Calculated properties

When NiMn2S4 (Fd-3m, no. 227) is calculated with r²SCAN, the cell volume per atom is 17 A^3/atom.
We ran r2SCAN+DMFT at 600 K on vanadium monoselenide (P6_3/mmc, no. 194) (double counting: following, bands: r2scan, kelvin: 600) and found that its share of a single magnetic ion species in the poorer gap edge's states by dynamical mean field theory (DMFT) is 86 %.
When Sr3Nb2CS4 (C2/c) is calculated with r²SCAN, the cell volume per atom is 23 A^3/atom.
We ran r2SCAN+U on SnV2O5 (C2/c, no. 15) and found that its cell volume per atom is 11 A^3/atom.